DFT results

BEEF-vdW predicts that hexagonal Zr3C2Si [P6_3/mmc, No. 194] has a density of states within about 0.4 eV of the Fermi level of 0.296 states/eV per atom.
WC predicts that a substitutional Au impurity at the Pd site (Au_Pd) in tetragonal BaPdRhGe2 [I-4m2, No. 119] (1 out of 5) has a density of states within about 0.4 eV of the Fermi level of 0.654 states/eV per atom.
DFT (r2SCAN) gives a neutral Ir-on-Hf antisite (site 1 of 2) in Hf2Ir2Co2InGa [P-4m2] (32-atom cell) a density of states within about 0.4 eV of the Fermi level of 0.347 states/eV per atom, a spin polarisation near the Fermi level of 33.09 %, a net spin moment of the cell of 10.72 μB and a largest spin moment on one atom of 1.558 μB.
HSEsol gives orthorhombic UVC2 [Pnma, No. 62] a density of states within about 0.4 eV of the Fermi level of 0.535 states/eV per atom.
DFT (r2SCAN) predicts that Li substituting for Zn in La3Zn2Ga [P4/mmm] (1 in 8) has a density of states within about 0.4 eV of the Fermi level of 0.866 states/eV per atom.
BEEF-vdW predicts that inverse perovskite Yb3SnO has a density of states within about 0.4 eV of the Fermi level of 0.067 states/eV per atom.
DFT (r2SCAN) predicts that a substitutional Si impurity at the Al site (Si_Al) in rhombohedral Ti2AgAl3 [R-3m, No. 166] (1 out of 12) has a density of states within about 0.4 eV of the Fermi level of 0.547 states/eV per atom, a spin polarisation near the Fermi level of -31.72 % and a largest spin moment on one atom of 0.837 μB.
DFT (PBEsol) predicts that a neutral Ti vacancy (V_Ti) (site 3 of 3) in tetragonal ZrTi3Fe4 [P4/mmm, No. 123] (simulation box of 32 atoms) (remark: doubtful) has a density of states within about 0.4 eV of the Fermi level of 0.631 states/eV per atom.
r2SCAN+SOC predicts that a neutral Sn vacancy (V_Sn) in hexagonal Ca3Sn [P6_3/mmc, No. 194] (simulation box of 24 atoms) has a density of states within about 0.4 eV of the Fermi level of 0.615 states/eV per atom.
DFT (r2SCAN) gives neutral N at an interstitial site (N_i) in rhombohedral BaCa [R-3m, No. 166] (simulation box of 32 atoms) a density of states within about 0.4 eV of the Fermi level of 1.336 states/eV per atom.
DFT (r2SCAN) gives a neutral Te vacancy in 1T-CrTe2 [P-3m1] (27-atom cell) a density of states within about 0.4 eV of the Fermi level of 0.463 states/eV per atom, a spin polarisation near the Fermi level of 33.80 %, a net spin moment of the cell of 23.67 μB and a largest spin moment on one atom of 3.237 μB.
DFT (r2SCAN) predicts that Sb substituting for Se in W3VS7Se [P3m1] (1 in 4) has a density of states within about 0.4 eV of the Fermi level of 0.200 states/eV per atom and a largest spin moment on one atom of 0.931 μB.